aluminum nitride (AlN) (P63mc) (wurtzite phase, under pure shear stress on the (11-22) plane in the [-1-123] direction) was studied in r2SCAN, where its τ_true(γ = 21%) equals 21.8 GPa, its τ_true(γ = 24.5%) equals 22.2 GPa, its τ_true(γ = 26.2%) equals 21.9 GPa and its τ_true(γ = 28%) equals 21.1 GPa. Within r2SCAN + T-matrix and Boltzmann transport, an As-for-B substitution in zinc blende boron phosphide (q = +1, S = 1/2, n_def = 1 × 10²⁰ cm⁻³, no scattering by free electrons or holes) (remark: this method missed its lab check on dopants that give free carriers; leaves out scattering by the defect's spin or reorientation) is found to have a κph at T = 200 K of 221 W/mK, a κph at T = 400 K of 114 W/mK and a κph at T = 600 K of 83.3 W/mK. Within r2SCAN, an In atom (bonded to 5 O and 1 H; to 6 O without the defect; 2.27 Å from the defect) at an O vacancy holding one H (charge +1; as H on metal; the missing O was bonded to 3 In and 1 Ga; nearest metals Ga at 2.1 Å, In at 2.2 Å, In at 2.3 Å, In at 2.6 Å and Zn at 3.6 Å) in amorphous indium gallium zinc oxide with an atomic ratio of In:Ga:Zn = 3:2:1 (remark: such values missed their lab check, which had only other elements; a learned potential made the glass) is found to have a QCC C_Q for In-115 of 216 MHz and a ηQ of 0.71. Within r2SCAN+rVV10, HF on alpha-cristobalite SiO2(101) bearing 4.9 surface F per nm² (molecularly adsorbed at 0.61 per nm²) is found to have a substrate deformation energy E_def,sub of 0.05 eV, an E_def(adsorbate) of 0.00 eV, an interaction energy of the deformed adsorbate and surface of -0.32 eV, an E_ads,nl (nonlocal dispersion part of the adsorption energy) of -0.08 eV, a ZPE change on adsorption of 0.06 eV and a highest adsorbate harmonic frequency of 3891 cm⁻¹.